DFT results

At the r²SCAN level, Ta2SiGe in Pmmm, orthorhombic shows an electronic density of states at the Fermi level N(EF) of 0.416 states/eV per atom and a mean Fermi velocity ⟨vF⟩ of 7.886 10⁵ m/s.
At the r2SCAN+rVV10 level, Ge4SSe2Te in Pm, monoclinic (uniaxial strain ε = +1.5% along [100]) shows a unit-cell parameter a of 4.638 angstrom, a lattice parameter b of 3.830 angstrom, a lattice parameter c of 11.01 angstrom, a calculated density of 5.161 g cm⁻³, an average nearest-neighbour interatomic distance of 2.526 angstrom and a shortest Se nearest-neighbour distance of 2.554 angstrom.